DFT results

- w-GaN:Sc with Sc at 50% of cation sites, fully relaxed, one Ga24Sc24N48 SQS, uniform switching through the layered hexagonal (P6_3/mmc) structure: r²SCAN (remark: not checked against measurements) ferroelectric switching barrier 90.6 meV per formula unit, E_reversed − E_initial (dopants fixed in place) 1.7 meV per formula unit
- monoclinic ZrO2, V_O defect, charge -1, spin 1/2, on the O site with 4 Zr at a mean 2.21 Å, about C1 symmetry, nucleus: Zr with 6 O at 2.11 to 2.22 Å, 3.31 Å from the atom with the most spin: DD-PBE0 on HSE06 geometries (remark: not checked against measurements) e²qQ/h (⁹¹Zr) -39.2 MHz
- NH2* + O* → NH* + OH* on the Si-terminated IrSi(011) surface (b < a < c): rev-vdW-DF2 (remark: not checked against measurements) energy change of the surface reaction, each species adsorbed on its own 0.00 eV
- uncovered (111) face of copper, intact adsorbed acetic acid, 1.14 nm⁻² coverage: r²SCAN on r²SCAN+rVV10 geometries work function after adsorption 3.79 eV
- (110) surface of silicon with every outermost atom terminated by a single hydrogen atom, etch step (*Si)(*SiH)2Si(OH) + H2O(g) + H2O(g) → (*Si)(*SiH)Si(OH)2 + *SiH2 + H2O(g) (H2O breaking the Si-Si chain bond, with a second H2O as the proton's relay), periodic slab with a lateral area of 1.25 nm²: transition-state theory on HSE06-D3(BJ)//r²SCAN+rVV10 (remark: r2SCAN+rVV10 missed its lab check on barriers; a lower path may exist) log₁₀[k(25 °C)/s⁻¹] for reaction from the adsorbed complex -28.2, log₁₀[k(250 °C)/s⁻¹] for reaction from the adsorbed complex -11.5, log₁₀[k(600 °C)/s⁻¹] for reaction from the adsorbed complex -2.6
- dried a-SiO2 with strained, exposed Si sites and 1.4 free OH/nm², reaction HfCl4 → HfCl3* + Cl*, lateral cell area: 1.45 nm²: r²SCAN+rVV10 (remark: this method missed its lab check on barriers; one patch of a glass that a learned potential made; other bonds change too; the slab has a lower form) Ea from the adsorbed state 1.01 eV, apparent activation energy relative to the separated reactants -0.21 eV, largest Ea from a path minimum 1.33 eV
- the gas-phase dissociation B(OMe)2 → B(OMe) + OCH3: PBE0-D3(BJ)//ωB97X-D3(BJ) (remark: not checked against measurements) 0 K bond dissociation energy 3.72 eV
- a 4-atom Rh cluster on bare β-Si3N4(0001), lowest heaped or upright form: r²SCAN+rVV10 (remark: the surface is metastable, as it has a lower form) shortest Rh-Rh distance in the cluster 2.42 angstrom, nearest-neighbor distance to a surface N atom 1.97 angstrom, Q_Bader of the cluster -0.23 e, net Hirshfeld spin moment of the cluster 1.7 μ_B, cluster–support adhesion energy, E_adh (gas-phase cluster fixed in the adsorbed geometry as reference, positive for binding) 11.51 eV
- anion-substituted WZ Al0.75Sc0.25N ([P] = 8.33% of anions), stress-free, one Al36Sc12P4N44 SQS, most favourable unconstrained ferroelectric reversal path identified in a cell of 48 f.u.: r²SCAN (remark: not checked against measurements) ferroelectric switching barrier 69.5 meV per formula unit
- V_O in amorphous In-Zn-O (In:Zn = 1:3 at. ratio): HSE06 (remark: a learned potential made the glass; not checked against measurements) SD over sites of the lowest one-hop vacancy diffusion barrier, charge state +2 0.38 eV
- a-HfAl2O5, one H2O molecule, lowest-energy solute site in one amorphous cell, centred 2.27 Å from the nearest atom of the solute-free host, minimum solute–host separation r(H–O) = 1.44 Å: PBE0-D3(BJ) on r²SCAN+rVV10 geometries (remark: not checked against measurements; a learned potential made the glass; for the intact gas, which may also react with the glass) solution energy (relative to the free gas, negative if bound) -0.39 eV
- amorphous InGaZnO4 of low density (5.24 g/cm³), In atom (bonded to 5 O; 3.30 Å from the defect) at interstitial H (charge -1; as a hydroxyl; nearest metals Zn at 2.5 Å, In at 2.7 Å, In at 2.7 Å, Zn at 3.1 Å and In at 3.3 Å): r²SCAN (remark: such values missed their lab check, which had only other elements; a learned potential made the glass; it may ionize in a larger cell; metals trap two of the electrons, and in HSE06 such forms are almost never as stable as charge +1; includes a lasting rearrangement of the glass) C_Q(¹¹⁵In) 285 MHz, quadrupolar asymmetry parameter ηQ 0.18
- one N atom on free-standing pristine monolayer 1H-MoS2, where it lands: r²SCAN+rVV10 harmonic frequency of the adsorbate's highest mode (frozen substrate) 836 cm-1, harmonic vib. freq. of the guest (2nd highest, frozen host) 185 cm-1
- cubic W in #229, strained along the (111) plane normal, no lateral cell relaxation: PBEsol true stress at 1.2% elongation 5.93 GPa, true stress at 3% elongation 13.8 GPa, true stress at 6% elongation 24.4 GPa, true stress at 9% elongation 32.7 GPa, true stress at 12% elongation 38.7 GPa, true stress at 15% elongation 43.1 GPa
- one Ta atom on free-standing monolayer 1T-TiS2 with one S vacancy in the upper face: RPBE on r²SCAN+rVV10 geometries (remark: not checked against measurements; the atom pulls one of the sheet's from its place; assumes that the spin changes freely) penetration barrier through the sheet from the most stable site 1.74 eV
- amorphous In-Ga oxide (In:Ga = 3:1), O atom (bonded to 3 In at 2.03 to 2.10 Å), defect-free, quenched sample 1: LAK on r²SCAN geometries (remark: such values missed their lab check; a learned potential made the glass) nuclear quadrupole coupling constant C_Q of ¹⁷O 3.09 MHz